CdZn₄O₅ (cadmium zinc oxide) (space group Imm2), N dopant on an O site (next to 2 Cd and 2 Zn), 1 in 15 by GW (G₀W₀@r2SCAN) -> theoretical max. energy gap near EF 1.126 eV, theoretical E_LUMO − E_HOMO 1.126 eV